{"formula": "C6H3I3", "sg": "P2_12_12_1, No. 19", "case": "at 3 GPa", "xc": "PET-MAD-S 1.6+D3(BJ) (machine-learned potential)", "remark": "without LO-TO splitting", "highest optical phonon frequency at Γ [cm^-1]": 3224}
{"formula": "SrCuBi", "sg": "P4/nmm, No. 129", "xc": "DFT-LDA", "remark": "without LO-TO splitting", "highest optical phonon frequency at Γ [cm^-1]": 151}
{"formula": "Ti3PbO", "sg": "Cmcm", "xc": "SevenNet-0 (machine-learned potential)", "remark": "doubtful: it relaxed to a cell whose proportions differ from the given one's by over 8%; without LO-TO splitting", "highest optical phonon frequency at Γ [cm^-1]": 413}
{"formula": "C10H6S2", "sg": "P-1", "case": "at 3 GPa", "xc": "r²SCAN+D3(BJ)", "remark": "without LO-TO splitting", "highest optical phonon frequency at Γ [cm^-1]": 3281}
{"formula": "AgZn5", "sg": "P4/mmm, No. 123", "xc": "HSE06 hybrid DFT", "remark": "without LO-TO splitting", "highest optical phonon frequency at Γ [cm^-1]": 168}
{"formula": "Sc5Co4Cu", "sg": "P4/mmm, No. 123", "xc": "SevenNet-0 (machine-learned potential)", "remark": "without LO-TO splitting", "highest optical phonon frequency at Γ [cm^-1]": 243}
{"formula": "SiCl2F3I", "sg": "Cmce", "case": "at 1 GPa", "xc": "r²SCAN+D3(BJ)", "remark": "without LO-TO splitting", "highest optical phonon frequency at Γ [cm^-1]": 1027}
{"formula": "Ti5Fe", "sg": "C2/m", "xc": "SevenNet-l3i5 (machine-learned potential)", "remark": "without LO-TO splitting", "highest optical phonon frequency at Γ [cm^-1]": 265}
{"formula": "HfAu2", "sg": "I4/mmm, No. 139", "xc": "r2SCAN meta-GGA", "remark": "without LO-TO splitting", "highest optical phonon frequency at Γ [cm^-1]": 145}
{"formula": "Zr3HfSb2As2", "sg": "P-6m2, No. 187", "xc": "SevenNet-0 (machine-learned potential)", "remark": "without LO-TO splitting", "highest optical phonon frequency at Γ [cm^-1]": 191}
{"formula": "La3NbO7", "sg": "Pnma, No. 62", "case": "-2.4% biaxial strain in the (100) plane", "xc": "r2SCAN meta-GGA", "remark": "without LO-TO splitting", "highest optical phonon frequency at Γ [cm^-1]": 805}
{"formula": "AuZn5", "sg": "P-62m, No. 189", "xc": "PET-MAD-S 1.6 (machine-learned potential)", "remark": "without LO-TO splitting", "highest optical phonon frequency at Γ [cm^-1]": 208}